Computed values

[HSE12] lead diselenide (PbSe2) [Pa-3, No. 205], (110) surface plane, film thickness 7.6 Å: computed band gap = 0.00 eV
[PBEsol] UV2O6 [C2/m]: largest spin moment on one atom = 1.362 μB
[MN15] Li2PbSnS2Se2 [C2, No. 5]: computed widest gap near the Fermi level = 3.969 eV, computed gap between filled and empty levels = 3.969 eV
[r2SCAN] fergusonite lutetium niobate: volume = 11.9 Å³ per atom
[PET-OMat-S (machine-learned potential)] Sr2CaIr [Pnma, No. 62], neutral iridium vacancy defect, 32-atom supercell, referenced to the pure elements: formation energy = 0.83 eV
[r²SCAN+SOC] Sc3NiAu2 [P-3m1, No. 164], platinum incorporated on the gold sublattice (site 3 of 3), 25% Pt substitution: density of states within about 0.4 eV of the Fermi level = 0.650 states/eV per atom
[r2SCAN] Sc2TiMnSi2 [P-4m2, No. 115], (001) surface plane, film thickness 7.0 Å (remark: doubtful): surface energy = 1.14 J/m²
[SOGGA] molybdenum diphosphide (MoP2) [Cmc2_1, No. 36], chromium incorporated on the molybdenum sublattice, site fraction 1/12: substitution energy = 0.51 eV